* a-HfO2-coated a-SiO2, Hf atom (bonded to 1 H at 1.97 Å, 5 O at 1.98 to 2.36 Å and 1 Si at 2.79 Å; bonded to the added H; 1.3 Å into the amorphous HfO2 from the interface) at an O vacancy with added H (charge -1; 1.6 Å into the amorphous HfO2 from the interface) in a stack: HSE06 ΔSCF (remark: atoms' shifts narrowly missed their lab check; one small model of the interface; includes a wider rearrangement of the stack; atoms move off their sites; the frozen core made Hf's shifts 21% too large in test molecules) Hf 4f binding energy shift relative to the average inside the defect-free amorphous HfO2 -0.96 eV
* a-HfO2-coated a-InGaZn4O7, Hf atom (bonded to 6 O at 2.02 to 2.35 Å and 1 F at 2.17 Å; bonded to the added F; 2.9 Å into the amorphous HfO2 from the interface) at an O vacancy with added F (charge +1; 1.8 Å into the amorphous HfO2 from the interface) in a stack: PBEsol ΔSCF on HSE06 geometries (remark: atoms' shifts narrowly missed their lab check; one small model of the interface; the frozen core made Hf's shifts 21% too large in test molecules) Hf 4f binding energy shift with respect to the same atom without the defect 0.42 eV, Hf 4f core-level shift in the initial-state approximation, with respect to the same atom in the absence of the defect 0.43 eV, final-state (screening) contribution to the Hf 4f binding energy shift relative to the same atom in the defect-free structure -0.01 eV
* HfZrO4 (Pc), C on O's site next to Ta on Hf's site, polar orthorhombic phase, Hf and Zr in alternate (001) planes, charge -1, on the O site with 2 Hf at 2.12 to 2.24 Å and 2 Zr at 2.15 to 2.26 Å, atom: Hf with 6 O at 2.12 to 2.27 Å and 1 C at 2.22 Å, 2.2 Å from the defect: PBEsol ΔSCF on r2SCAN geometries (remark: such values missed their lab check, which had only other elements; the frozen core may make Hf's shifts 10 to 20% too large) change in hafnium 4f binding energy from its perfect-crystal value -0.61 eV
* o-Hf0.5Zr0.5O2(100) on a-SiO2, Hf atom (bonded to 6 O at 1.94 to 2.54 Å and 1 H at 2.10 Å; bonded to the added H; 1.3 Å into the orthorhombic Hf0.5Zr0.5O2 from the interface) at an O vacancy with added H (charge -1; 0.3 Å into the amorphous SiO2 from the interface) in a stack: r2SCAN ΔSCF on HSE06 geometries (remark: atoms' shifts narrowly missed their lab check; one small model of the interface; the alloy is an ordered stand-in; atoms move off their sites; the frozen core made Hf's shifts 21% too large in test molecules) Hf 4f binding energy shift with respect to the same atom without the defect -0.65 eV
* rhombohedral perovskite AlLaO3, Hf-vacancy pair (Hf_Al–Va_O), charge +1, atom: Hf with 5 O at 2.01 to 2.03 Å, part of the defect: PBEsol ΔSCF on r2SCAN geometries (remark: such values missed their lab check, which had only other elements; the frozen core may make Hf's shifts 10 to 20% too large) Hf 4f core-level binding energy shift relative to substitutional Hf on the Al site in charge state +1 -0.02 eV